Computed values

Within r2SCAN, monoclinic vanadium selenide (V2Se3) in Cm is found to have a lowest optical phonon frequency at Γ (imaginary shown as negative) of 84.22 cm^-1.
A (010)-oriented surface of monoclinic Sr-La-Ga compound SrLaGa2 in P2_1/m (6.5 Å thick) was studied in r2SCAN+SOC, where its work function equals 2.87 eV.
Within PBEsol, the (001) surface of Fe6Co in I4/mmm (9.8 Å film) is found to have a DOS within ~0.2 eV of E_F of 0.878 states/eV per atom, a spin polarisation of the electronic states near the Fermi level of -36.32 % and a maximum local spin moment of 2.925 Bohr magnetons.
Within HSE03, a neutral V(Pd) center in tetragonal Y-Rh-Pd compound Y2RhPd in P4/mmm (32 atoms per supercell) is found to have a DOS within ~0.4 eV of E_F of 0.512 states/eV per atom.
A (100)-oriented surface of tetragonal cesium cobalt phosphide (CsCo2P2) in I4/mmm (7.3 Å thick) was studied in LDA (remark: doubtful: it includes the strain energy of another functional's geometry), where its surface formation energy equals 1.33 J/m^2.
Within r2SCAN, a neutral V(O) center in tetragonal Sr2OPo in P4/nmm (32 atoms per supercell) (remark: doubtful) is found to have a total spin magnetic moment of the cell of 0.127 Bohr magnetons and a maximum local spin moment of 0.015 Bohr magnetons.
Within HSE06, Cr3Si-type Nb3Si is found to have a DOS within ~0.4 eV of E_F of 0.885 states/eV per atom.
A neutral La vacancy in La6Ga2NO in Fm-3m (30-atom cell) was studied in HSE06, where its DOS within ~0.4 eV of E_F equals 0.452 states/eV per atom.
Within PET-OMat-S (machine-learned potential), rhombohedral Ag-Cu compound AgCu3 in R-3m is found to have a bulk modulus B of 122 GPa.
Within r2SCAN, a neutral Sr(Pd) center (site 1 of 4) in orthorhombic Sr2Pd3AsP2 in Immm (32 atoms per supercell) is found to have a mean outward relaxation of the nearest neighbours around the defect of 0.278 Å and a largest displacement of a host atom of 0.279 Å.
A (100)-oriented surface of monoclinic Fe-Co-Ni compound FeCo4Ni8 in C2/m (7.8 Å thick) was studied in HSE06, where its calculated energy band gap equals 0.00 eV.
ZnSiO3 in Pnc2 was studied in HISS, where its calculated min. direct gap equals 6.234 eV.
Nb substituting for Ta in TaIrCo in P63/mmc (25% Nb) was studied in HISS, where its DOS within ~0.4 eV of E_F equals 0.460 states/eV per atom.
Within r2SCAN, an In(Ag) center in orthorhombic Ag-Sn compound AgSn5 in Fmmm (1 in every 4 substituted) (remark: doubtful: this method may have relaxed the cell to another structure than the given one) is found to have a substitution energy of -0.12 eV.
Within PBEsol, a (001)-oriented surface of tetragonal hafnium cobalt germanide (HfCo4Ge6) in I-42m (8.5 Å thick) is found to have a surface formation energy of 1.47 J/m^2.
Within r2SCAN+rVV10+SOC, a (10-10)-oriented surface of trigonal lead tin sulfide (PbSnS2) in P-3m1 (4.7 Å thick) (remark: doubtful: it includes the strain energy of another functional's geometry) is found to have a surface formation energy of 0.31 J/m^2.